Simulation summary

When hexagonal TaWTe4 [P-6m2, No. 187] is calculated with optB88-vdW, the C33 is 41.76 GPa and the C44 is 11.10 GPa. When trigonal NiCuAl3 [P3m1, No. 156] is calculated with PBE, the C33 is 271.6 GPa, the C44 is 79.57 GPa, the Hill-averaged Poisson ratio is 0.223, the polycrystalline longitudinal sound velocity is 6.951 km s⁻¹, the polycrystalline transverse sound velocity is 4.149 km s⁻¹ and the elastic-constant Debye temperature TD is 562.1 K. When hexagonal NbWMo2S8 [P-6m2, No. 187] is calculated with GFN1-xTB (tight binding), the C33 is 90.60 GPa, the C44 is 3.76 GPa and the highest Gamma-point phonon wavenumber of the calculated cell is 441.7 cm^-1. When KRb2Au3Sb2 [R-3m] is calculated with LDA, the C33 is 63.03 GPa, the C44 is 9.34 GPa, the highest Gamma-point phonon wavenumber of the calculated cell is 212.3 cm^-1, the mixing energy relative to Rb3Au3Sb2 and K3Au3Sb2 in the R-3m structure is 22.08 meV per atom, the Hill-averaged Poisson ratio is 0.339 and the polycrystalline longitudinal sound velocity is 2.544 km s⁻¹. When hexagonal Na2LiSn [P6_3/mmc, No. 194] is calculated with PBE, the C33 is 30.06 GPa and the C44 is 9.39 GPa. We ran LDA on LaCo2Ge [R-3m] and found that its C33 is 151.9 GPa, its C44 is 23.28 GPa, its Hill-averaged Poisson ratio is 0.335, its polycrystalline longitudinal sound velocity is 4.568 km s⁻¹, its polycrystalline transverse sound velocity is 2.276 km s⁻¹ and its elastic-constant Debye temperature TD is 296.6 K. We ran LDA on tetragonal Ca2TiRuO6 [P4/mmm, No. 123] and found that its C33 is 442.6 GPa and its C44 is 66.78 GPa. We ran r2SCAN on rhombohedral Cd3HgSTe3 [R3m, No. 160] and found that its C33 is 59.80 GPa, its C44 is 12.09 GPa, its Hill-averaged Poisson ratio is 0.343, its polycrystalline longitudinal sound velocity is 3.139 km s⁻¹, its polycrystalline transverse sound velocity is 1.536 km s⁻¹ and its elastic-constant Debye temperature TD is 160.7 K. When hexagonal HfZrN2 [P-6m2, No. 187] is calculated with PBEsol, the C33 is 562.6 GPa, the C44 is 128.4 GPa, the Hill-averaged Poisson ratio is 0.250, the polycrystalline longitudinal sound velocity is 6.806 km s⁻¹, the polycrystalline transverse sound velocity is 3.930 km s⁻¹ and the elastic-constant Debye temperature TD is 574.4 K. We ran PBE on tetragonal Zr3CN2 [I4/mmm, No. 139] and found that its C33 is 487.4 GPa and its C44 is 147.0 GPa. We ran PBEsol on MgPb2Br6 [P-31m] and found that its C33 is 42.12 GPa, its C44 is 18.82 GPa, its highest Gamma-point phonon wavenumber of the calculated cell is 202.2 cm^-1, its Hill-averaged Poisson ratio is 0.344, its polycrystalline longitudinal sound velocity is 2.972 km s⁻¹ and its polycrystalline transverse sound velocity is 1.448 km s⁻¹. We ran r2SCAN on trigonal YScInN3 [P3m1, No. 156] and found that its C33 is 358.9 GPa and its C44 is 93.37 GPa. When rhombohedral Li4CaMgSi2 [R3m, No. 160] is calculated with PBEsol, the C33 is 20.01 GPa, the C44 is 21.65 GPa, the Hill-averaged Poisson ratio is 0.236, the polycrystalline longitudinal sound velocity is 5.491 km s⁻¹, the polycrystalline transverse sound velocity is 3.228 km s⁻¹ and the elastic-constant Debye temperature TD is 404.5 K. We ran PBEsol on rhombohedral Zr3Si3N8 [R3, No. 146] and found that its C33 is 349.1 GPa, its C44 is 66.79 GPa, its highest Gamma-point phonon wavenumber of the calculated cell is 886.4 cm^-1, its Hill-averaged Poisson ratio is 0.303, its polycrystalline longitudinal sound velocity is 7.306 km s⁻¹ and its polycrystalline transverse sound velocity is 3.886 km s⁻¹. When tetragonal CuZnAl4 [I422, No. 97] is calculated with AM05, the C33 is 201.5 GPa and the C44 is 46.70 GPa. When tetragonal SnSi5 [I-4m2, No. 119] is calculated with PBEsol, the C33 is 133.3 GPa and the C44 is 60.46 GPa.